Compound & Symmetry & Case & Functional & Remark & Result \\
\hline
monoclinic HfO2 & P21/c & Nb on Hf's site next to Y on Hf's site, charge -1, spin 1/2, about C1 symmetry, nucleus: Y with 7 O at 2.17 to 2.36 Å, part of the defect, 3.3 Å from the atom with the most spin & DD-PBE0 on HSE06 geometries & - & spin-up minus spin-down electron count in the atom's Voronoi cell 0.000 electrons \\
diamond cubic Si & #227 & Au_Si-Naᵢ associate, charge -1, spin 1/2, about C1 symmetry, nucleus: Si with 3 Si at 2.34 to 2.42 Å, 1 Au at 2.50 Å and 1 Na at 2.77 Å, with the most spin & DFT-HSE06 & - & spin-up minus spin-down electron count in the atom's Voronoi cell 0.272 electrons; s-orbital spin population in the atom's PAW sphere 0.024 electrons; PAW-sphere p spin population of the atom 0.102 electrons \\
zincblende GaP & #216 & V_Ga-Hᵢ associate, charge 0, spin 1, about C3v symmetry, nucleus: Ga with 4 P at 2.36 to 2.38 Å, 2.36 Å from the atom with the most spin, mean of 6 alike & PBEsol on HSE06 geometries & - & spin-up minus spin-down electron count in the atom's Voronoi cell 0.019 electrons \\
4H-SiC & P63mc & P on Si's site next to Sc on Si's site, 4H polytype, charge +1, spin 1/2, on the quasi-cubic site of Si and the quasi-cubic site of Si, about C1 symmetry, nucleus: Sc with 5 C at 2.09 to 2.93 Å, part of the defect, 2.15 Å from the atom with the most spin & DD-PBE0 on HSE06 geometries & - & spin-up minus spin-down electron count in the atom's Voronoi cell 0.103 electrons \\
alpha-Al₂O₃ & - & N_O-Y_Al associate, charge 0, spin 1/2, about C1 symmetry, nucleus: Al with 5 O at 1.83 to 1.99 Å and 1 N at 1.92 Å, 1.92 Å from the atom with the most spin & DD-PBE0 on HSE06 geometries & - & spin-up minus spin-down electron count in the atom's Voronoi cell 0.001 electrons \\
monoclinic ZrO₂ & #14 & C_O-F_O associate, charge 0, spin 1/2, on the O site with 4 Zr at a mean 2.21 Å and the O site with 3 Zr at a mean 2.09 Å, about C1 symmetry, nucleus: F with 3 Zr at 2.12 to 2.35 Å, part of the defect, 2.64 Å from the atom with the most spin & DFT-HSE06 & this charge is never the stable one & spin-up minus spin-down electron count in the atom's Voronoi cell 0.001 electrons; PAW-sphere p spin population of the atom 0.001 electrons \\
hexagonal GaN & - & Ca_Ga-Fᵢ associate, charge -1, spin 1/2, about C1 symmetry, nucleus: Ca with 1 F at 2.19 Å and 4 N at 2.22 to 2.40 Å, part of the defect, 2.4 Å from the atom with the most spin & DFT-HSE06 & - & spin-up minus spin-down electron count in the atom's Voronoi cell 0.031 electrons; s-orbital spin population in the atom's PAW sphere 0.003 electrons; PAW-sphere p spin population of the atom 0.006 electrons; d-orbital spin population in the atom's PAW sphere 0.017 electrons \\
zincblende GaAs & #216 & O_As-Si_Ga associate, charge -1, spin 1/2, about Cs symmetry, nucleus: Si with 1 O at 1.60 Å and 3 As at 2.37 to 2.50 Å, part of the defect, 3.8 Å from the atom with the most spin & DFT-HSE06 & this charge is never the stable one & spin-up minus spin-down electron count in the atom's Voronoi cell 0.002 electrons \\
diamond-cubic Ge & - & Cu_Ge center, at the measured lattice, charge 0, spin 1/2, about Cs symmetry, nucleus: Ge with 4 Ge at 2.45 to 2.46 Å, 3.99 Å from the atom with the most spin, mean of 2 alike & DD-PBE0 on HSE06 geometries & probably depends on the cell's size; sensitive to the k-mesh & spin-up minus spin-down electron count in the atom's Voronoi cell 0.035 electrons \\
alpha-quartz SiO₂ & #154 & Sn_Si-Zr_Si associate, charge +1, spin 1/2, about C1 symmetry, nucleus: Si with 4 O at 1.60 to 1.61 Å, 3.38 Å from the atom with the most spin & DD-PBE0 on HSE06 geometries & - & spin-up minus spin-down electron count in the atom's Voronoi cell 0.000 electrons \\
hexagonal La₂O₃ & #164 & Fe_La center, charge +1, spin 3, about Cs symmetry, nucleus: La with 7 O at 2.31 to 2.68 Å, 5.97 Å from the atom with the most spin & PBEsol on HSE06 geometries & not a gapped ground state in this method & spin-up minus spin-down electron count in the atom's Voronoi cell 0.011 electrons \\
rutile SnO2 & P42/mnm & F on O's site next to Zn on Sn's site, charge 0, spin 1/2, about Cs symmetry, nucleus: Sn with 6 O at 2.03 to 2.09 Å, 4.8 Å from the atom with the most spin, mean of 2 alike & DD-PBE0 on HSE06 geometries & - & spin-up minus spin-down electron count in the atom's Voronoi cell 0.000 electrons \\
HfSiO₄ & #141 & F_O-V_Hf associate, charge 0, spin 1/2, about C1 symmetry, nucleus: Hf with 8 O at 2.11 to 2.27 Å, 4.59 Å from the atom with the most spin & PBEsol on HSE06 geometries & this charge is never the stable one & spin-up minus spin-down electron count in the atom's Voronoi cell -0.001 electrons \\